compound  symmetry  case  method  result  measured
LaCu₃Ga₄  P4/mmm  -  HSE06  average DOS within approximately ±0.4 eV of the Fermi level 0.383 states/eV per atom  -
In₆N₂P₃Sb  Pm  Si substitutional on P (site 2 of 3), 1 in 6  v2-sregTM  average DOS within approximately ±0.4 eV of the Fermi level 0.192 states/eV per atom  -
Mn₂Pt₃Ni₅  P4/mmm  Pd substitutional on Ni (site 2 of 3), 20% Pd  WC  average DOS within approximately ±0.4 eV of the Fermi level 1.200 states/eV per atom; degree of spin polarisation around E_F -12.33 %; total spin moment m_s of the cell 10.33 Bohr magnetons; largest atomic spin magnetic moment 3.665 Bohr magnetons  -
Nb₂PN  P6₃/mmc  Se substitutional on P, 12.5% Se  PBEsol  average DOS within approximately ±0.4 eV of the Fermi level 0.526 states/eV per atom  -
Fe2O3  R-3c  -  LDA+U  average DOS within approximately ±0.4 eV of the Fermi level 0.333 states/eV per atom; degree of spin polarisation around E_F 10.81 %; largest atomic spin magnetic moment 4.098 Bohr magnetons  Fe2O3 (α, R-3c): ordered moment = 4.9 μB (for Fe, 4.2 K)
YScCu₂Ga₂  P3̄m1  Ta substitutional on Sc, 1 in 6  HSE06  average DOS within approximately ±0.4 eV of the Fermi level 0.422 states/eV per atom  -
Nb₅Ge₃  P6₃/mcm  -  PBEsol  average DOS within approximately ±0.4 eV of the Fermi level 0.738 states/eV per atom  -
ZrTiNi₄Si₁₂  C2/m  -  HSE06  average DOS within approximately ±0.4 eV of the Fermi level 0.300 states/eV per atom  -
HfTaSn₂S₈  C2/m  -  rVV10  average DOS within approximately ±0.4 eV of the Fermi level 0.260 states/eV per atom  -
Mg2PtPd  Cmmm  neutral Mg vacancy, 32-atom cell  PBEsol  average DOS within approximately ±0.4 eV of the Fermi level 0.236 states/eV per atom  -
Co2FeSi  Fm-3m  Zr substituting for Fe, 1 in 8  r²SCAN  average DOS within approximately ±0.4 eV of the Fermi level 0.363 states/eV per atom; degree of spin polarisation around E_F -1.68 %; total spin moment m_s of the cell 43.87 Bohr magnetons; largest atomic spin magnetic moment 3.080 Bohr magnetons  -
ZrTi₂V₃C₆  C2/m  Mo substitutional on Ti, 1 in 4  HSE06  average DOS within approximately ±0.4 eV of the Fermi level 0.325 states/eV per atom  -
YMn2B2  I4/mmm  -  r2SCAN+rVV10  average DOS within approximately ±0.4 eV of the Fermi level 0.453 states/eV per atom; degree of spin polarisation around E_F -17.19 %; largest atomic spin magnetic moment 2.192 Bohr magnetons  -
NiAs-type AlAs  P63/mmc  Ge substituting for As, 1 in 36  r2SCAN+SOC  average DOS within approximately ±0.4 eV of the Fermi level 0.209 states/eV per atom  -
CaAu₁₀Ag₂  P1̄  Zn substitutional on Ag, 1 in 4  optB88-vdW  average DOS within approximately ±0.4 eV of the Fermi level 0.276 states/eV per atom  -
titanium(III) sulfide  P3̄1c  neutral Ti vacancy (site 3 of 3), 40-atom cell  r²SCAN  average DOS within approximately ±0.4 eV of the Fermi level 0.561 states/eV per atom  -